Simulation summary

According to PBEsol on HSE06 geometries, Ca<sub>Al</sub> in alpha-alumina (charge +1, spin 1, about C1 symmetry, nucleus: Ca with 6 O at 2.08 to 2.29 Å, part of the defect, 4.08 Å from the atom with the most spin) has a quadrupole coupling eQVzz/h of ⁴³Ca of 4.21 MHz and a net spin on the atom (in its Voronoi cell) of 0.028 electrons.